Formula  Symmetry  System  Theory  Remark  Paramagnetic-state electrical resistivity at 600 K from dynamical mean-field theory [micro-ohm cm]
Ti6CN2  P42/mnm  double counting: fixed, kelvin: 600  r2SCAN+DMFT at 600 K with a fixed double counting, paramagnetic, with an assumed rate for phonons  with mostly assumed scattering  58